At the PBE0-D3(BJ)//ωB97X-D3(BJ) level, gaseous Al(NCO) (name: (isocyanato)aluminium) (remark: not checked against measurements; more diffuse functions might bind the anion more) shows an adiabatic EA of 0.36 eV and a negative-ion vertical detachment energy of 0.45 eV.